{"compound": "Ag1 C1 N1", "space_group": "P6mm, no. 183", "method": "RPA@r²SCAN", "formation energy [eV per atom]": 0.49, "lab value": "Ag1 C1 N1 (R3m): formation enthalpy = 0.489 eV/atom (298 K)"}
{"compound": "Hf4 S9 Se1 Sn1", "space_group": "P3m1, no. 156", "method": "r²SCAN+D3(BJ)", "formation energy [eV per atom]": -1.60}
{"compound": "Nb1 V2 W9", "space_group": "Immm, no. 71", "method": "HSE12s", "calculated bandgap energy [eV]": 0.00}
{"compound": "AuCuIn2O2Se2", "space_group": "P-4m2", "system": "on the lattice of AuCuBi2O2Se2", "method": "revTPSS", "electronic DOS in a window of about ±0.2 eV centered on the Fermi energy [states/eV per atom]": 0.313}
{"compound": "Na2AlH5", "space_group": "P4/mmm", "system": "+3.6% biaxial strain in the (110) plane", "method": "PBEsol", "volume per atom [Å3/atom]": 12.4}
{"compound": "In4GaP4As", "space_group": "R3m", "method": "PET-MAD-S 1.6 (machine-learned potential)", "bulk elastic modulus [GPa]": 65}
{"compound": "Te1 Tl2", "space_group": "P-3m1, no. 164", "system": "+4.5% (0001) biaxial strain", "method": "PBEsol", "remark": "doubtful: it relaxed to a cell whose proportions differ from the given one's by over 8%", "⟨σ∥⟩ (tension positive) [GPa]": 1.445}
{"compound": "SrIrO3", "space_group": "Imma", "method": "MACE-MPA-0 (machine-learned potential)", "formation energy [eV per atom]": -1.73}
{"compound": "Al1 Mg2 Y3", "space_group": "P-3m1, no. 164", "method": "SevenNet-l3i5 (machine-learned potential)", "remark": "without LO-TO splitting", "highest phonon wavenumber at q = 0 (without LO–TO splitting) [cm⁻¹]": 198}
{"compound": "Ni1 Pd2 Si8 Ti5", "space_group": "Pm, no. 6", "system": "+1% (001) biaxial strain", "method": "PBEsol", "volume per atom [Å3/atom]": 14.3}
{"compound": "As2 Ga1 In3 Sb2", "space_group": "Pmm2, no. 25", "method": "HSE06", "remark": "doubtful: it includes the strain energy of another functional's geometry", "formation energy [eV per atom]": -0.28}
{"compound": "SbGaSe2Te", "space_group": "Cm", "method": "v2-sregTM", "calculated smallest valence-to-conduction band gap at the same k-point [eV]": 0.475}
{"compound": "V3SnO8", "space_group": "P2", "method": "revTPSS", "magnetization M [μB/atom]": 0.25}
{"compound": "Cd4 Hg1 S5", "space_group": "I-4, no. 82", "method": "HSE06", "calculated smallest valence-to-conduction band gap at the same k-point [eV]": 1.745, "hole effective mass (harmonic mean over directions) [m0]": 0.337}
{"compound": "Ir9 Mo1 V2", "space_group": "P4/mmm, no. 123", "method": "SevenNet-0 (machine-learned potential)", "formation energy [eV per atom]": -0.41}
{"compound": "Sb2O5", "space_group": "Pbam", "method": "SevenNet-0 (machine-learned potential)", "formation energy [eV per atom]": -1.24, "lab value": "Sb2O5 (C2/c): formation enthalpy = -232 kcal/mol (298 K)"}
{"compound": "Al5 Ta1 Ti4", "space_group": "P4/mmm, no. 123", "method": "SCAN", "volume per atom [Å3/atom]": 16.0}
{"compound": "Ag1 In2 Ni1", "space_group": "P3m1, no. 156", "method": "PBEsol", "volume per atom [Å3/atom]": 18.6}
{"compound": "Mo1 Nb1", "space_group": "Cmmm, no. 65", "method": "PBEsol", "volume per atom [Å3/atom]": 16.2}
{"compound": "Ir5 Ni2", "space_group": "I4/mmm, no. 139", "system": "pressure: 2 GPa", "method": "r2SCAN", "electronic DOS in a window of about ±0.2 eV centered on the Fermi energy [states/eV per atom]": 1.046}
{"compound": "C5Cl3MnO5Sn", "space_group": "P21/c", "method": "HSE06", "electron effective mass m* [m0]": 1.72}
{"compound": "Co2 Fe1 Mn1 Pb2", "space_group": "Pmc2_1, no. 26", "method": "PBEsol", "ρ [g/cm^3]": 11.72, "average nearest-neighbor distance [Å]": 2.499, "cell length a [Å]": 4.345, "b [Å]": 7.720, "lattice constant c [Å]": 5.433, "average nearest-neighbor distance at the 9-coordinate Pb site [Å]": 2.743}
{"compound": "Ti2WAl2", "space_group": "C2/m", "system": "-1.2% biaxial strain in the (001) plane", "method": "rMS-RPBEl", "electronic DOS in a window of about ±0.2 eV centered on the Fermi energy [states/eV per atom]": 0.653}
{"compound": "C4H10", "space_group": "P2_1/c, no. 14", "system": "-2.4% (001) biaxial strain", "method": "HSE06+D3", "ρ [g/cm^3]": 0.923, "average nearest-neighbor distance [Å]": 1.093, "shortest C–neighbor distance in the first coordination shell [Å]": 1.091, "maximum first-shell C–neighbour separation r_max [Å]": 1.096}
{"compound": "Pb1 Se6 Sn4 Zn1", "space_group": "C2/m, no. 12", "method": "MACE-MPA-0 (machine-learned potential)", "volume per atom [Å3/atom]": 26.8}
{"compound": "Fe2 Mn3 Ni1 Pt2", "space_group": "Pmm2, no. 25", "system": "+3% (001) biaxial strain", "method": "PBEsol", "electronic DOS in a window of about ±0.2 eV centered on the Fermi energy [states/eV per atom]": 1.114, "spin polarization around the Fermi energy [%]": 16.60, "maximum site-projected spin moment [μB]": 2.827, "E_strain [meV atom⁻¹]": 11.02, "⟨σ∥⟩ (tension positive) [GPa]": 4.794}
{"compound": "Cd1 Pt1 Sr2", "space_group": "R3m, no. 160", "method": "rMS-RPBEl", "remark": "doubtful: it includes the strain energy of another functional's geometry", "formation energy [eV per atom]": -0.47}
{"compound": "Be2PN3", "space_group": "Cmc21", "method": "HSE06+BSE", "RI at 589 nm (incl. excitons)": 2.095}
{"compound": "V2WSi6", "space_group": "C222", "method": "HSE06", "bulk elastic modulus [GPa]": 214}
{"compound": "Rh4Fe", "space_group": "R-3m", "method": "HSEsol", "calculated bandgap energy [eV]": 0.00}
{"compound": "CeCoSi", "space_group": "P4/nmm", "system": "+1.5% uniaxial strain along [001]", "method": "PBEsol", "volume per atom [Å3/atom]": 17.5}
{"compound": "MgSc2Sn2", "space_group": "P4/mbm", "system": "on the lattice of MgSc2Ge2", "method": "optPBE-vdW", "electronic DOS in a window of about ±0.2 eV centered on the Fermi energy [states/eV per atom]": 0.406}